BaSrNb2O6 (P4/mmm) by WC -> DOS near EF (about ±0.2 eV) 0.258 states/eV per atom